DFT results

PBEsol run on layered hexagonal GaN alloyed with Y (8.33% of the cation sublattice), flat layers imposed, Ga₄₄Y₄N₄₈ SQS supercell, one configuration, coherent with wurtzite (0001) at +2% biaxial strain (remark: the same calculation in HSE06 missed its lab check) finished: computed band gap (counting any defect levels) = 1.49 eV
r²SCAN run on MoSi₂ (I4/mmm, #139), point defect Nb_Mo finished: relaxation volume (225-site supercell) = 3.5 Å³, distance from the defect atom to the nearest Si atom = 2.62 Å, Bader charge of the Nb defect atom = 0.75 e
a collision-limit estimate on ωB97M(2)//PBE0-D3(BJ) run on gas-phase reaction NbF4(NMe2) → NbF4 + NMe2 (remark: not checked against measurements) finished: log10 of an upper bound on the high-pressure rate constant in s⁻¹ (200 °C) = -14.5, log10 of an upper bound on the high-pressure rate constant in s⁻¹ (300 °C) = -8.6, log10 of an upper bound on the high-pressure rate constant in s⁻¹ (400 °C) = -4.5
HSE06 on r²SCAN geometries (VASP) run on Si (Fd3̄m, #227), S solute atom at an Si lattice site, coherent TB on (111),, charge state 0 (remark: not checked against measurements) finished: segregation energy (on the site nearest the fault plane, negative if bound) = 0.019 eV, segregation energy (on the lowest site near the fault, negative if bound) = -0.150 eV
r²SCAN+rVV10 run on silicon dangling bond with two Si neighbors and one O neighbor, near the interface of a HfO₂/SiO₂ bilayer on Si(001), 0.5 Å into the Si from interface 4, the lower (001) face of Si against SiO2, total charge 0, reaction: Si-H + H2O → Si-OH + H2 (remark: one path at one site in one model; the products have a lower arrangement; not checked against measurements) finished: energy of the final state relative to the neutral passivated site alone and H2O in the gas = -0.54 eV
LAK run on LiMgPdSb (F-43m), r2SCAN structure (remark: the lattice has imaginary phonons at 295 K in one or more functionals) finished: product ρλ of resistivity and mean free path (constant mean free path) = 57.2 ×10⁻¹⁶ Ω m²
scalar-relativistic ωB97M-V run on an isolated pair of neutral N and Y atoms, lowest electronic state found, relative to the separate atoms (remark: not checked against measurements) finished: interaction energy (0.45 Å apart) = 793.8 eV, interaction energy (0.5 Å apart) = 590.6 eV, interaction energy (0.6 Å apart) = 344.2 eV, interaction energy (0.7 Å apart) = 203.7 eV, interaction energy (0.8 Å apart) = 118.5 eV, interaction energy (0.9 Å apart) = 67.69 eV
RPBE run on diffusion of the Cu vacancy along the (211) twin boundary in θ-CuAl2 (remark: not checked against measurements) finished: segregation energy from the same defect in bulk CuAl2 (negative if bound) = -0.30 eV
r²SCAN-D4//ωB97X-D3(BJ) run on Cl⁻ + TiCl(OH)⁺ ion-pair channel of gas-phase TiCl₂(OH) under electron impact (remark: not checked against measurements) finished: thermochemical threshold energy at 0 K = 8.63 eV
B3LYP-D4/C-PCM run on third transition state in the aqueous cleavage of the Si-O bond of Si(OSiH3)2F-OSiH3 (a cluster model of SiO2) by F⁻ with NH4⁺, 3 further explicit waters, etchant at 1 mol/L, its parts already together, associative path; at this point: 3 H transfers finished: Si-O distance (bond to the leaving group) = 1.750 Å, magnitude of the imaginary frequency = 559 cm-1
CCSD(T)//ωB97X-D3(BJ) run on gas-phase ion-pair formation e⁻ + SeH(NEtMe) → Se(NEtMe)⁺ + H⁻ + e⁻ (remark: not checked against measurements) finished: thermochemical threshold energy at 0 K = 9.51 eV
r²SCAN+rVV10 run on GaMe3 adsorbed on bare β-Si3N4(0001), coverage 0.67 per nm², reacted: split into Ga (on N) and 3 × CH3 (on Si), 3 Ga-C bonds opened (remark: not checked against measurements; the surface is metastable, as it has a lower form) finished: reactive adsorption energy from the gas (negative if exothermic) = -7.08 eV